r²SCAN+rVV10 run on cubic YIr2(100)/tetragonal Sr3Ti2O7(001) stack finished: shortest film–substrate distance = 1.98 angstrom, interface dipole Δ = 2.33 eV
r²SCAN+rVV10 run on F-43m ZnTe(110) on P63/mmc MoSe2(0001) finished: ideal work of separation = 0.212 J/m2, shortest film–substrate distance = 3.56 angstrom, interface dipole Δ = -0.0712 eV
r²SCAN+rVV10 run on orthorhombic LaAsTe(001)/cubic AlP(110) stack finished: ideal work of separation = 0.733 J/m2, shortest film–substrate distance = 2.65 angstrom, interface dipole Δ = -0.918 eV
r²SCAN+rVV10 with HSE06 band edges run on Fddd Ag2SO4(011) on F-43m InP(110) finished: E_v(Ag2SO4) - E_v(InP) = -1.56 eV, E_c(Ag2SO4) - E_c(InP) = 0.221 eV
r²SCAN+rVV10 run on MAX-phase Ti2AlN(0001)/pyrite-type PdAs2(100) stack finished: ideal work of separation = 3.89 J/m2, shortest film–substrate distance = 2.40 angstrom, contact potential difference = -0.186 eV
r²SCAN+rVV10 run on α-V2C(111)/monoclinic HgCdO2(11-1) stack (remark: this method failed a lab check: work of separation) finished: ideal work of separation = 4.09 J/m2
r²SCAN+rVV10 run on fcc Au(110)/orthorhombic InVO4(112) stack (remark: this method failed a lab check: work of separation) finished: ideal work of separation = 1.00 J/m2
r²SCAN+rVV10 with HSE06 band edges run on monolayer WSi2N4 stacked on monolayer PtSeS finished: E_c(WSi2N4) - E_c(PtSeS) = 1.63 eV
r²SCAN+rVV10 with HSE06 band edges run on orthorhombic CaMnO3(100) on a post-perovskite CaPtO3(110) substrate finished: E_v(CaMnO3) - E_v(CaPtO3) = -1.02 eV, E_c(CaMnO3) - E_c(CaPtO3) = -2.22 eV
r²SCAN+rVV10 with HSE06 band edges run on Pm-3m SrHg(100) on Pm-3m LaAlO3(100), fit 3 (remark: this method failed a lab check: a barrier's change between two metals on one substrate) finished: Φ_Bn = 0.417 eV, Φ_Bp = 4.45 eV
r²SCAN+rVV10 run on monolayer MoSi2N4 on 1T-TaS2 finished: W_ad (unrelaxed) = 0.313 J/m2, interlayer spacing at the contact = 3.24 angstrom, WF of the contact = 5.20 eV, vacuum level shift on adding the 2D layer = -0.131 eV
r²SCAN+rVV10 with HSE06 band edges run on rhombohedral LaAlO3(0001) on a rhombohedral NaRhO2(0001) substrate finished: E_v(LaAlO3) - E_v(NaRhO2) = -2.16 eV, E_c(LaAlO3) - E_c(NaRhO2) = -0.160 eV